Task: estimate the rev-vdW-DF2 result for WMo3O12 in Pm (remark: doubtful: it includes the strain energy of another functional's geometry).
Answer: formation energy -2.11 eV/atom

Task: estimate the PBE+D3(BJ) result for MoNbS2Se2 in P-6m2, #187 (+1.5% biaxial strain parallel to (0001)).
Answer: volume per atom 19.6 Å3/atom